Computed values

amorphous InGaZnO4, Ga atom (bonded to 4 O; 3.52 Å from the defect) at an O vacancy holding one H (charge -1; as H on metal; the missing O was bonded to 3 In and 1 Zn; nearest metals Zn at 1.6 Å, In at 1.9 Å, In at 2.4 Å, In at 2.4 Å and Ga at 3.5 Å); r²SCAN (remark: such values missed their lab check; a learned potential made the glass; metals trap two of the electrons, and in HSE06 such forms are almost never as stable as charge +1); ⁷¹Ga NMR quadrupolar coupling parameter C_Q 13.1 MHz; EFG asymmetry parameter η 0.87